Simulation summary

At the r²SCAN level, an Ar interstitial in Al₃Ti in I4/mmm, No. 139 (kick-out configuration with Ar on the Al site, P_Ar = 1 bar, in the absence of compound formation) (remark: not checked against measurements; the lowest interstitial has a host atom off its site, which may take a high barrier to reach; in the undisturbed crystal it would dissolve less, bind to vacancies much more strongly and perhaps move faster) shows a base-10 logarithm of the solid solubility of argon at 100 °C in atoms per matrix atom of -120.0, a base-10 logarithm of the solid solubility of argon at 400 °C in atoms per matrix atom of -69.3 and a base-10 logarithm of the solid solubility of argon at 800 °C in atoms per matrix atom of -45.8.